First-principles data

When zirconium vanadium fluoride (ZrVF₆) in No. 139 is calculated with DFT (r2SCAN), the formation enthalpy is -3.69 eV/atom.
We ran BEEF-vdW on Mg2ScN in R-3m and found that its formation enthalpy is -0.30 eV/atom.